crystal & symmetry & method & result \\
\hline
Cd1 Hg4 S2 Se3 & P1, triclinic & r2SCAN & mean separation ⟨d⟩ between sulfur and its 4 closest neighbors 2.574 angstrom \\
Cd1 Mg1 S2 Se1 Zn1 & C2, monoclinic & PBEsol & mean separation ⟨d⟩ between sulfur and its 4 closest neighbors 2.430 angstrom; mean separation ⟨d⟩ between selenium and its 4 closest neighbors 2.554 angstrom \\
Ag2 Al2 O1 S3 & C2, monoclinic & PBEsol & mean separation ⟨d⟩ between sulfur and its 4 closest neighbors 2.362 angstrom; mean separation ⟨d⟩ between oxygen and its 4 closest neighbors 2.505 angstrom \\
Cu2 S2 Sn1 Te1 & Cc, monoclinic & PBEsol & mean separation ⟨d⟩ between sulfur and its 4 closest neighbors 2.329 angstrom; mean separation ⟨d⟩ between tellurium and its 4 closest neighbors 2.690 angstrom \\
Cd1 Hg4 S1 Se3 Te1 & C2221, orthorhombic & r2SCAN & mean separation ⟨d⟩ between sulfur and its 4 closest neighbors 2.589 angstrom \\
Cd2Hg4Se5S & P1 & r2SCAN & mean separation ⟨d⟩ between sulfur and its 4 closest neighbors 2.578 angstrom \\
S2 Se3 Sn4 & Cm, monoclinic & r2SCAN & mean separation ⟨d⟩ between sulfur and its 4 closest neighbors 2.806 angstrom; mean separation ⟨d⟩ between selenium and its 4 closest neighbors 2.865 angstrom \\
Cd4 S2 Te3 Zn1 & Cm, monoclinic & HSE06 & mean separation ⟨d⟩ between sulfur and its 4 closest neighbors 2.537 angstrom \\